Simulation summary

With r²SCAN, we obtain for hexagonal CaZnSb (space group P6̄m2) a V/N of 25 Å³ per atom.

With r2SCAN+rVV10, we obtain for monoclinic Yb₂O₃ (remark: the magnetic order is undecided) a net magnetization of 0.4 Bohr magnetons per atom.

When RuS2 (Pa-3) is measured, the band gap is 1.4 eV. With HSE, we obtain for pyrite-type RuS2 (space group Pa-3) a theoretical band gap of 1.7 eV.

Calculations on orthorhombic La₃RhAu₄Zn (space group Amm2) (non-spin-polarized) with r²SCAN yield a formation energy of -0.8 eV per atom.

With r²SCAN, we obtain for tetragonal LaCu₂Sn₂ (space group P4/nmm) a density of 7.78 g/cm3, an energy above the lowest-energy combination of other phases of -22 meV/atom, an atomisation energy per atom of 4.15 eV per atom and an electronic density of states at the Fermi level N(E_F) of 0.36 per eV per atom.

With DD-r2SCANH with spin-orbit coupling, we obtain for Ba2PtH6 (space group Cmce) an offset of the lowest direct gap above the band gap computed with DD-r²SCANH of 0.01 eV.

With r²SCAN, we obtain for Pd3Pb2S2 (space group Imma) a formation energy of -0.5 eV per atom.

With r²SCAN, we obtain for monoclinic AgH₂F₄ (space group P2₁/c) a density of 4.11 g/cm3, an energy above the lowest-energy combination of other phases of 14 meV/atom and an atomisation energy per atom of 3.08 eV per atom.

Calculations on tetragonal Gd₂MgGe₂ (space group P4/mbm) (element: H) with r²SCAN yield an avg. E_bind of H inserted into the host of 0.50 eV.

Calculations on monoclinic TlCdO₂Cl (space group C2/m) with HSE yield a theoretical smallest direct gap of 1.40 eV, a density of 6.94 g/cm3 and an energy above the lowest-energy combination of other phases of 76 meV/atom.

Calculations on Y2ZnGe (space group P21/m) with BEEF-vdW yield a formation energy of -0.6 eV per atom.

With r²SCAN, we obtain for GdAg6Zn (space group Fm-3m) a theoretical band gap of 0.0 eV.

Calculations on rhombohedral LiCr₂RuO₆ (space group R3) with r²SCAN (remark: the magnetic order is undecided) yield a net magnetization of 0.0 Bohr magnetons per atom.

With r2SCAN+rVV10, we obtain for triclinic Ir₅Se₆Br₃ (space group P1) a formation energy of -0.2 eV per atom.

Calculations on KCrTe2 (space group Fd-3m) with r²SCAN yield a maximum atomic magnetic moment μ_max of 3.40 μ_B, a μ_0M of 0.30 T and an energetic preference for ferromagnetism over the lowest-lying alternative ordering of 36 meV per magnetic atom.

With r²SCAN, we obtain for hexagonal K₂Sr(O₂)₂ (space group P6₃/mmc) a net magnetization of 0.0 Bohr magnetons per atom.